Task: estimate the DFT (r2SCAN) result for amorphous Al60Ti40 (remark: not checked against measurements; a learned potential made the glass).
Answer: density 3.57 g/cm³ and rough bulk modulus 110 GPa

Task: estimate the r2SCAN on r2SCAN+rVV10 geometries result for an F atom (in CF2; bonded to C; one of 2 alike) of reacted CF2 (turned into CHF2O (with OH from the slab, on Si)) on silanol-terminated α-quartz SiO₂(0001) slab (geminal SiOH: 9.7 nm⁻²) (0.70 nm⁻² coverage) (remark: other products may be lower).
Answer: Bader atomic charge q(F) in the electronic ground state -0.67 e, Bader atomic charge q(F) in the core-hole final state, hole charge counted 0.06 e, gain in QTAIM electron population of the adsorbate due to the core hole (exaggerates the charge transfer) 0.26 and max–min spread in initial-state F 1s chemical shifts among like atoms 0.13 eV

Task: estimate the r2SCAN-D4/SMD//B3LYP-D4 with 12 explicit outer waters result for the aqueous equilibrium [MoOCl(OH)3(H2O)]⁻ + Cl⁻ + H⁺ ⇌ [MoOCl2(OH)2(H2O)]⁻ + H2O (remark: not checked against measurements, and ωB97M-V/SMD's mean absolute error on binding constants is 1.8 log units).
Answer: decadic logarithm of Keq at 25 °C -2.6

Q: What does DFT (r2SCAN) give for a Ga atom (bonded to 4 O; 3.84 Å from the defect) at an O vacancy (charge 0; the missing O was bonded to 1 In, 1 Ga and 2 Zn; nearest metals Zn at 1.7 Å, Ga at 1.8 Å, Zn at 2.3 Å, In at 2.4 Å and Zn at 2.9 Å) in amorphous InGaZnO₄ generated with a cooling rate of 3 K/ps (remark: such values missed their lab check; a learned potential made the glass)?
A: The nuclear quadrupole coupling constant C_Q of ⁷¹Ga is -10.6 MHz and the η (EFG) is 0.60.

Q: What does r2SCAN+rVV10 give for wurtzite GaN with 25% Sc on the cation sublattice ((0001) layer biaxially strained by 0%, one Ga₃₆Sc₁₂N₄₈ quasirandom cell, no configurational averaging)?
A: The average Bader charge of Ga is 1.65 e, the average Bader charge of Sc is 1.90 e and the average Bader charge of N is -1.71 e.

Q: What does ωB97M-V//ωB97X-D3(BJ) give for Hf(OH)⁺(g) → Hf(g) + OH⁺(g) (remark: not checked against measurements; spin-contaminated; an atom's spin-orbit lowering may be too small)?
A: The dissociation energy D_0 is 12.19 eV.

Q: What does r2SCAN on HSE06 geometries give for a vacancy of O in HfSiO4 (I41/amd) (charge -1, spin 1/2, about Cs symmetry, nucleus: Si with 3 O at 1.69 Å, 2.91 Å from the atom with the most spin) (remark: this charge is never the stable one; the isotropic part lacks core polarization)?
A: The isotropic hyperfine constant a(²⁹Si) is -2.41 MHz and the ²⁹Si dipolar hyperfine coupling T (A∥ = a_iso + 2T) is -8.21 MHz.

Task: estimate the BEEF-vdW on rev-vdW-DF2 geometries result for an ordered monolayer of the thiol C18H38S (R-SH → RS* + H*, R = octadecyl, H* on a surface anion) on bare monoclinic WO3(001) (remark: this kind of calculation missed its lab check; at one density or more, protons moved, so the layer isn't quite the equation's product).
Answer: packing density with the lower energy per molecule (1.84 vs. 3.69) 3.69 molecules/nm²

Q: What does r2SCAN+rVV10//rev-vdW-DF2 give for the reaction NCH2CH2N* → NCH2CHN* + H* on Al/Ni-terminated NiAl(110) (remark: not checked against measurements)?
A: The energy change of the surface reaction, each species adsorbed on its own is 0.26 eV.

Task: estimate the DFT (r2SCAN) result for cubic titanium nitride (No. 225) (uniaxial strain εzz, z ⊥ (110), εxx = εyy = εxy = 0) (remark: run without spin, though a magnetic state lies lower at the highest stress; past the first instability in r2SCAN).
Answer: minimum eigenvalue of the acoustic tensor at 9% tensile strain 104.0 GPa, minimum eigenvalue of the acoustic tensor at 12% tensile strain 66.9 GPa and minimum eigenvalue of the acoustic tensor at 21% tensile strain -10.5 GPa

Task: estimate the DFT (PBEsol) result for the band of the Mo-F stretch of F bonded to Mo (mixed with the bend of OH bonded to two Al; the higher in wavenumber of 2 such; one mode per cell) at the reacting site before the step O-H* + O-MoF5* → (O)2MoF4* + HF (earlier: MoF6 binds at O-H and loses F as HF) on hydroxylated (0001) surface of α-Al₂O₃ at a bridging OH coverage of 15.3 nm⁻² (1.4 nm² supercell) (remark: not checked against measurements).
Answer: IR band intensity per simulation cell (electric field along the surface normal) 67 km/mol

Task: estimate the hybrid DFT (HSE06) result for wurtzite Ga₀.₇₅Sc₀.₂₅N with 16.7% B on the cation sublattice (unstressed, disorder represented by a single Ga₂₈Sc₁₂B₈N₄₈ quasirandom cell) (remark: not checked against measurements).
Answer: thickness-mode electromechanical coupling coefficient kt² 6.3 %